Computed values

compound, symmetry, system, functional, result
WO2F2, No. 9, "sheet, 2 layers", HLE17, computed lowest direct bandgap 3.050 eV
Fe10Si, -, "(100) film, about 10 Å thick", GGA-PBEsol, computed energy band gap 0.0 eV